{"formula": "monoclinic HfO2", "sg": "P2_1/c", "case": "Y dopant on a Hf site complexed with a Ta dopant on a Hf site, charge 0", "xc": "DFT-r2SCAN", "remark": "such values missed their lab check, which had only other elements", "initial-state Hf 4f binding-energy shift from the perfect crystal (one atom 3.1 Å from the defect's centre) [eV]": -0.12}